{"formula": "bare Ru(0001)", "case": "O atom (bonded to H and C, and to Ru of the surface; donating an H bond to O) of intact adsorbed hexafluoroacetylacetone (enol), coverage 0.99 per nm²", "xc": "r2SCAN+rVV10", "d_O-H [Å]": 1.01, "d_O-C [Å]": 1.42, "d(O–Ru_surf) [Å]": 2.32, "hydrogen-bond distance from the donated H to the O acceptor [Å]": 1.60, "z − z(top heavy atom of the adsorbate-free surface) [Å]": 2.2}
{"formula": "monoclinic (P21/c) ZrO2 with Ge on 6.25% of the cation sites and uncompensated vacancies on 1.56% of the O sites", "case": "stress-free, one quasi-random Zr30Ge2O63 cell", "xc": "DFT (r2SCAN)", "remark": "not checked against measurements", "energy difference from the polar Pca2_1 phase, E − E(Pca2_1) [meV per formula unit]": -44.3}
{"formula": "gaseous POF3⁻", "case": "doublet, anion of: phosphoryl fluoride", "xc": "ωB97X-D3(BJ)", "interatomic distance d(P-O) [Å]": 1.482, "minimum center–ligand bond length r(P–F) [Å]": 1.613, "longest P–F distance from the central atom to a ligand [Å]": 1.710, "smallest fluorine–phosphorus–fluorine angle [degrees]": 89, "largest ∠F–P–F [degrees]": 149, "minimum bond angle θ(F–P–O) [degrees]": 105}
{"formula": "an O vacancy near the interface of amorphous HfO2 on amorphous InGaZn4O7", "case": "0.2 Å into the amorphous HfO2 from interface 1, total charge +1, reaction: H in the O vacancy → the vacancy + H on a nearby anion", "xc": "HSE06 + transition-state theory with a kT/h prefactor", "remark": "one path at one site in one model; not checked against measurements", "log10 of the ZPE-corrected forward rate constant in s⁻¹ at 125 °C": -14.3, "log10 of the ZPE-corrected forward rate constant in s⁻¹ at 400 °C": -2.9}
{"formula": "amorphous Al2O3 with 7.2 OH per nm²", "case": "C atom (in C2H6Al; bonded to 3 H and Al; one of 2 alike) of reacted AlMe3 (split into C2H6Al (on O) and CH3 (on Al)), coverage 0.90 per nm²", "xc": "HSE06 ΔSCF on r2SCAN+rVV10 geometries", "remark": "its lab check passed, but had no case like this; one small patch, and a learned potential made the glass; the surface is metastable, as it has a lower form; other products may be lower", "C 1s core-electron binding energy (CEBE) from the adsorbate-free substrate's vacuum level on a scale anchored to one measured line [eV]": 288.07}
{"formula": "monoclinic HfO2", "case": "C_i defect, net spin 1 μB at charge +3 and 0 μB at charge +2, in a metastable form at charge +2", "xc": "HISS", "remark": "one charge is never the lowest (negative U)", "configuration-coordinate difference ΔQ between the q = +3 and q = +2 equilibrium geometries [amu^½ Å]": 3.36, "largest single-atom relaxation between charge states +3 and +2 [Å]": 0.31}
{"formula": "amorphous InGaO_x (In/Ga = 3/1)", "case": "O atom (bonded to 1 In and 2 Ga; 3.94 Å from the defect) at interstitial H (charge +1; as a hydroxyl; nearest metals In at 2.7 Å, In at 2.8 Å, In at 2.8 Å, In at 3.0 Å and In at 3.0 Å)", "xc": "HSE06 on r2SCAN geometries", "remark": "such values missed their lab check; a learned potential made the glass; includes a lasting rearrangement of the glass", "¹⁷O QCC (C_Q) [MHz]": 6.22}
{"formula": "the gas-phase dissociative electron attachment e⁻ + Ni(CO)2(PH3) → Ni(CO)2⁻ + PH3", "xc": "B2GP-PLYP-D3(BJ)//ωB97X-D3(BJ)", "remark": "not checked against measurements; the double hybrid and the other functionals disagree; spin-contaminated", "thermodynamic energy threshold E_thr at 0 K [eV]": 2.77}
{"formula": "amorphous InGaO_x (In/Ga = 1/2)", "case": "Ga atom (neighbours O at 1.91, 1.92, 1.94, 1.95 and 1.99 Å; nearest metal Ga at 2.92 Å; 2.41 Å from the defect) at interstitial H (charge +1; as a hydroxyl; nearest metals Ga at 2.4 Å, Ga at 2.4 Å, Ga at 2.7 Å, Ga at 2.8 Å and Ga at 3.0 Å)", "xc": "r2SCAN ΔSCF", "remark": "not checked against measurements; a learned potential made the glass; includes a lasting rearrangement of the glass; without the cell's charged background, about 0.2 eV higher per unit of positive charge", "Ga 2p binding energy relative to the average for gallium in the defect-free film [eV]": -0.15}
{"formula": "ZrO2 (Pca2₁) doped with Ti at 3.12% of the cation sublattice", "case": "stress-free, one quasi-random Zr31TiO64 cell", "xc": "DFT (LDA)", "remark": "not checked against measurements", "bulk modulus (Voigt–Reuss–Hill average) [GPa]": 220, "VRH shear modulus [GPa]": 109}
{"formula": "hydroxylated m-ZrO2(-111) surface (4.5 bridging OH/nm²)", "case": "tricarbonyl(trimethylenemethane)ruthenium adsorbed on a full inhibitor layer of 3-hexyne (bound by hexyne + H* → C6H11*; 3.0 per nm²), 1.33 nm² cell", "xc": "optB88-vdW//r2SCAN+rVV10", "remark": "not checked against measurements", "energy change on adsorption of the intact molecule (negative if bound) [eV]": -0.62}
{"formula": "fluorite CaF2", "case": "Na_Ca defect", "xc": "r2SCAN with HSE06 band edges + a polaron self-interaction correction", "remark": "this method missed its lab check on levels", "0–0 transition energy for electron capture starting from charge state 0 [eV]": 6.82, "reorganisation energy λ for electron capture by a centre of charge 0 [eV]": 2.96, "average vibrational quantum for electron capture by a centre of charge 0 [meV]": 51, "S (Huang–Rhys, lower bound) for e⁻ capture at q = 0": 58.0, "classical barrier for nonradiative electron capture in the 0 charge state [eV]": 1.26, "300 K emission peak width (FWHM) for capture of a CBM electron by the 0 charge state [eV]": 1.05}
{"formula": "single O vacancy in the near-interface region of an amorphous Al2O3/(-201)-oriented β-Ga2O3 structure", "case": "5.4 Å into the amorphous Al2O3 from interface 2, at a site bonded to 3 Al", "xc": "DFT (r2SCAN)", "remark": "one site in one model; shallow levels aren't counted; a lower structure may be missing", "stable charge across the gap of β-Ga2O3 [e]": 2}
{"formula": "amorphous In-Ga-Zn oxide (In:Ga:Zn = 4:1:1)", "case": "O vacancy (charge +1; the missing O was bonded to 3 In and 1 Zn; nearest metals In at 2.2 Å, In at 2.3 Å, Zn at 2.6 Å, In at 2.6 Å and Ga at 3.3 Å)", "xc": "LAK on r2SCAN geometries", "remark": "not checked against measurements; a learned potential made the glass; it may ionize in a larger cell; this form is never the stable one in HSE06", "standard deviation σ of the entire In, Ga and H hyperfine pattern in ESR [mT]": 234.2, "overall ESR hyperfine broadening from In, Ga and H nuclei (standard deviation σ, single dominant nucleus excluded) [mT]": 74.9, "PR_spin (fraction of cell, ≈170 atoms)": 0.091}
{"formula": "a-InGaZnO (In:Ga:Zn = 1:1:2)", "case": "Ga atom (bonded to 4 O; 3.62 Å from the defect) at interstitial H (charge +1; as a hydroxyl; nearest metals Ga at 2.4 Å, Zn at 2.5 Å, Ga at 3.2 Å, In at 3.3 Å and In at 3.6 Å)", "xc": "DFT (r2SCAN)", "remark": "such values missed their lab check; a learned potential made the glass", "gallium-71 quadrupolar coupling C_Q [MHz]": -13.4, "quadrupole asymmetry parameter η": 0.56}
{"formula": "La–S bond cleavage on electron attachment to gas-phase LaS giving S⁻ and neutral La", "xc": "CCSD(T)//ωB97X-D3(BJ)", "remark": "not checked against measurements; includes a large, rough spin-orbit shift; spin-contaminated; an atom's spin-orbit lowering may be too small", "thermodynamic energy threshold E_thr at 0 K [eV]": 3.68}
{"formula": "reaction MoCp(CO)(NO)* → MoCp(CO)* + NO* on Mo(110)", "xc": "harmonic transition-state theory on optB88-vdW//rev-vdW-DF2", "remark": "the same calculation in rev-vdW-DF2 missed its lab check on barriers; close to its periodic image, so may depend on the cell's size; an earlier saddle may be higher", "300 °C reverse rate constant per site at unit coverages, log10(k/s⁻¹)": 9.6}
{"formula": "cleavage of the Si–N bond of the silicon nitride cluster model Si(NHSiH3)2F-NHSiH3 by H2SO4 in aqueous solution", "case": "3 further explicit waters, etchant at 1 mol/L, its parts already together, associative path", "xc": "PBE0-D3(BJ)/SMD//B3LYP-D4", "remark": "this method missed its lab check; the change with temperature is unreliable; another path, with a much lower barrier, may be taken instead; ωB97M-V's Si-N barriers are far below those from measured etch rates", "log10 k (Eyring, per bond, k in s⁻¹, 80 °C, 1 M preassociated etchant)": 7.4, "log10 k (Eyring, per bond, k in s⁻¹, 160 °C, 1 M preassociated etchant)": 6.7}
{"formula": "gaseous MoO(OH)", "case": "name: hydroxooxomolybdenum", "xc": "PBE0-D3(BJ)//ωB97X-D3(BJ)", "remark": "not checked against measurements", "VIE [eV]": 8.11, "IE_ad [eV]": 7.98, "EA_vert [eV]": 0.76, "adiabatic electron affinity E_ea [eV]": 0.82, "anion VDE [eV]": 0.85}
{"formula": "isolated Ta atom on substrate-free 1H-MoSe2 single layer with a through-thickness Se divacancy, one Se atom missing from each face at the same lateral site", "xc": "r2SCAN+rVV10", "remark": "not checked against measurements; leaving the opening costs more", "through-plane migration barrier across the sheet from the landing site [eV]": 1.99}
{"formula": "buckled-dimer p(2×2) phase of the clean Si0.5Ge0.5 (100) face", "case": "B2H6 adsorbed, 1.22 nm² cell", "xc": "r2SCAN+rVV10", "remark": "one random arrangement of the alloy", "difference in cell dipole moment, after minus before adsorption (positive if its positive end points outward) [e Å]": 0.22, "ZPE correction to the adsorption energy [eV]": 0.01, "ΔS_ads (harmonic, 250 °C, 1 bar) [J/(mol K)]": -133}
{"formula": "a C dangling bond (backed by three Si) near the interface of SiO2 on the polar faces of 4H-SiC (model 2)", "case": "1.0 Å into the 4H-SiC from interface 2, the C face, (000-1), of 4H-SiC against SiO2", "xc": "hybrid DFT (HSE06)", "remark": "one site in one model; one charge is only metastable; this method failed its lab check", "vertical transition level for charge +1 to 0 above the VBM of 4H-SiC [eV]": 0.15, "Franck-Condon relaxation energy in charge state 0 after the vertical transition from +1 [eV]": 0.41, "configuration-coordinate difference ΔQ between the +1 and 0 charge states [amu^½ Å]": 1.2}
{"formula": "TiN(111) with a mixed O/OH termination (O:OH = 2:1) filling all sites of the next N layer", "case": "Cl atom (bonded to Al; accepting an H bond from O) of intact adsorbed AlMe2Cl, coverage 1.08 per nm²", "xc": "r2SCAN on r2SCAN+rVV10 geometries", "remark": "an idealized termination; the hole is probably overscreened in this small cell", "atoms-in-molecules (AIM) charge on Cl with the core vacancy present and its charge counted [e]": -0.01, "adsorbate Bader electron gain in the core-hole state (overstates charge transfer)": 0.21}
{"formula": "H at an interstitial site in amorphous In-Ga-Zn oxide (In:Ga:Zn = 2:3:1 at. ratio)", "xc": "HSE06 (relaxed in HSE06)", "remark": "a learned potential made the glass; not checked against measurements; leaves out levels buried in the valence band; some of its traps are shallow in r2SCAN, and may ionise in a larger cell", "standard deviation over sites of the filled Kohn-Sham defect level (charge -1, as a hydroxyl beside two trapped electrons) [eV]": 0.46}
{"formula": "gas-phase addition reaction of WOCl4 with HCl giving W(OH)Cl5", "xc": "PBE0-D3(BJ)//ωB97X-D3(BJ)", "remark": "not checked against measurements", "activation enthalpy at 298 K relative to the separated reactants on the singlet surface [kJ/mol]": 75.5}
{"formula": "clean (100) face of TiN versus amorphous Si3N4 carrying 4.3 NH2 and 4.3 NH groups per square nanometer", "case": "initial uptake of tricarbonyl(1,3-cyclohexadiene)ruthenium after the inhibitor bis(dimethylamino)dimethylsilane (100 Pa; a full layer wherever it stays), precursor at 10 Pa", "xc": "transition-state theory on optB88-vdW//r2SCAN+rVV10 (no better than guessing on published processes)", "remark": "r2SCAN+rVV10 missed its lab check on sticking probabilities; first steps on ideal surfaces, not a film's selectivity; one patch of a glass that a learned potential made; the slab has a lower form; this approach missed its lab check on selectivity; uptake on TiN(100) is rough", "log₁₀ of the uptake-rate ratio of TiN(100) to Si3N4 at 150 °C": -9.8, "log₁₀ of the uptake-rate ratio of TiN(100) to Si3N4 at 250 °C": -8.4}
{"formula": "the gas-phase reaction ReO3Me → ReO3 + Me", "xc": "CCSD(T)//PBE0-D3(BJ)", "BDE_298 [kJ/mol]": 331.8}
{"formula": "the aqueous cleavage of the Si-O bond of Si(CH(CH3)2)(OH)2-OSiH3 (a cluster model of a low-k film or a silane's monolayer) by HF2⁻", "case": "3 further explicit waters, etchant at 1 mol/L, associative path", "xc": "r2SCAN-D4/SMD//B3LYP-D4", "remark": "this method missed its lab check", "Gibbs free energy of the reactant complex relative to the separated reactants at 25 °C [kJ/mol]": 7.6, "relative Gibbs energy of TS1 (Si-F formation, 25 °C, separated reactants taken as zero) [kJ/mol]": 54.9, "relative Gibbs energy of the intermediate adduct (25 °C, separated reactants taken as zero) [kJ/mol]": 44.8, "G_rel of transition state 2 (H transfer and Si–O bond rupture, 25 °C, zero at the isolated reactants) [kJ/mol]": 48.5, "Gibbs energy ΔG of the post-reactive complex relative to the reactants at infinite separation (25 °C) [kJ/mol]": 7.9}
{"formula": "gas-phase dissociation Ti(vinyl)(OMe)3 → Ti(vinyl)(OMe)2 + OCH3", "xc": "ωB97M-V//ωB97X-D3(BJ)", "remark": "not checked against measurements", "bond strength (BDE, 0 K) [eV]": 4.10}
{"formula": "diamond cubic Si", "sg": "Fd-3m", "case": "vacancy of Si next to a vacancy of Si, net spin 0 μB at charge 0 and 1 μB at charge -1", "xc": "DD-r2SCAN", "remark": "may be a broken-symmetry spin state; the spin is unsure; such values missed their lab check", "vertical photoluminescence energy for electron capture at charge 0 [eV]": 0.26, "optical ionization energy (vertical) for electron detrapping from charge -1 [eV]": 0.63, "vertical transition energy for radiative hole capture, initial charge state -1 [eV]": 0.52, "E_opt (vertical), hole photoionization to the valence band from charge 0 [eV]": 0.89}
{"formula": "single N-for-O substitution in a low-density model of amorphous InGaZnO4 at 4.75 g/cm³", "case": "at an O site originally bonded to Ga at 1.83 Å, Ga at 1.85 Å, Zn at 1.90 Å", "xc": "DFT (r2SCAN)", "remark": "a learned potential made the glass; not checked against measurements, and a related check on crystals missed; one site in one model; includes a lasting rearrangement of the glass; in a larger cell the conduction band may take its electrons", "(+/−) defect level above the top of the valence band [eV]": 0.82}
{"formula": "one Ga atom on free-standing pristine monolayer 1H-MoTe2", "case": "at the transition state for passing through", "xc": "r2SCAN+rVV10", "distance from the sheet's mid-plane [Å]": 2.12, "atoms-in-molecules (AIM) charge on Ga [e]": 0.35, "Hirshfeld moment on Ga [Bohr magnetons]": 0.21, "total spin moment of the cell [Bohr magnetons]": 1, "closest Ga–Te distance [Å]": 2.45, "closest Ga–Mo distance [Å]": 2.51}